Computed values

According to DFT-r2SCAN, non-crystalline S7Sb11Se82 has a static dielectric constant of 10.307. According to r²SCAN+rVV10, Rb2HgCdBr6 in C2/m, #12 has a field gradient Vzz (Hg) of -21.6 ×10²¹ V/m² and a field gradient's asymmetry (Hg) of 0.47. According to r²SCAN + spin-orbit coupling, FeAgGa in P4/nmm has a magnetic anisotropy constant of 0.14 MJ/m³, a magnetic anisotropy energy of 0.038 meV per magnetic atom, a magnetic anisotropy field of 0.54 T, a magnetic hardness parameter of 0.64 and a bound on the energy product of 85 kJ/m³. At the DFT-r2SCAN level, Sr2MgGa2 in P4/mbm, #127 shows a resistivity times mean free path along worst axis of 21.8 ×10⁻¹⁶ Ω m² and a spin polarisation of current of 5 %. At the DFT-r2SCAN level, Ba2AuZnGe2 in P-6m2, #187 shows a quadrupole coupling size (Au) of 437 MHz and a highest NQR line (Au) of 219 MHz. According to r²SCAN+rVV10, Rb3LaNp2Te6 in C2/m, #12 has a mean Bader charge (Rb) of 0.78 e, a mean Bader charge (La) of 1.76 e, a mean Bader charge (Np) of 1.69 e and a mean Bader charge (Te) of -1.25 e. At the DFT-HSE06 level, platinum in an interstitial position in non-crystalline Zr0.3333O0.6667 (mean over sites) (remark: this method missed its lab check; a learned potential made the glass) shows a vertical level above valence band (charge +3 to +2) of 2.26 eV, a vertical level below conduction band (charge +3 to +2) of 2.95 eV, a vertical level above valence band (charge +2 to +1) of 4.72 eV and a vertical level below conduction band (charge +2 to +1) of 0.50 eV. According to DFT-r2SCAN, CuInPuS3 in Cmcm has a calculated band gap with spin-orbit coupling of 0.20 eV. At the r²SCAN+rVV10 shifted to the HSE06 gap level, CaSe2 in C2/c, #15 shows a calculated onset above band gap of 0.34 eV and a direct absorption at 589 nm of 42 per μm. According to DFT-r2SCAN, Sc3RuIr2Ge3 in Amm2, #38 has a field gradient's asymmetry (Ru) of 0.23, a field gradient Vzz (Ir) of 16.4 ×10²¹ V/m² and a field gradient's asymmetry (Ir) of 0.38. According to r²SCAN+rVV10, SiO2(001) [I-42d] (distorted by relaxation)/rock-salt NbN(100) (remark: an idealized interface; this method failed its lab check) has an inverse interface capacitance with relaxed ions of 1.7 m²/F and an added equivalent oxide thickness with relaxed ions of 0.6 Å. At the DFT-r2SCAN level, the 197Au Mössbauer effect in PdPtAuSn in I-4m2, #119 shows a quadrupole splitting (Au) of -1.26 mm/s, a field gradient Vzz (Au) of -11.9 ×10²¹ V/m² and a field gradient's asymmetry (Au) of 0.00.